First-principles data

C, N substituting for C in a sheet, under +1.5% of biaxial strain in its plane, 3.12% N by DFT-PBE (remark: doubtful: the moment doesn't fit the electron count, so bands are partly filled on this k-mesh) => net spin moment of the cell 0.556 μB, largest spin moment on one atom 0.051 μB
antifluorite Li2S, Ni(Li) defect, 1 out of 32 by DFT-PBE => net spin moment of the cell 0.999 μB, largest spin moment on one atom 0.838 μB
ordered MgSn0.25Ge0.25Si0.5N2 (P1), Sb(Si) defect (site 1 of 2), 1 out of 4 by DFT (r2SCAN) => net spin moment of the cell 0.999 μB, largest spin moment on one atom 0.236 μB
ordered Ga0.25Al0.75P0.5As0.5 (Pm), Si(Ga) defect, 1 out of 4 by DFT (LDA) (remark: doubtful) => net spin moment of the cell 0.155 μB, largest spin moment on one atom 0.046 μB
Sn2PtS4Se2, Sb substituting for Se in a sheet, 1 in 6 by DFT-PBE (remark: doubtful: the moment doesn't fit the electron count, so bands are partly filled on this k-mesh) => net spin moment of the cell 0.500 μB, largest spin moment on one atom 0.074 μB
Co2Nb (Fd-3m), vanadium at the niobium position, 1 out of 8 by DFT-PBEsol (remark: doubtful) => net spin moment of the cell 0.848 μB
Li2TaNbO6 (R3), W substituting for Ta, 1 in 4 by LAK (remark: doubtful) => net spin moment of the cell 0.333 μB, largest spin moment on one atom 0.237 μB
CdCl2-type CdBr2, neutral v(Cd) defect, supercell of 36 atoms by PBE+D3(BJ) => net spin moment of the cell 1.999 μB, largest spin moment on one atom 0.178 μB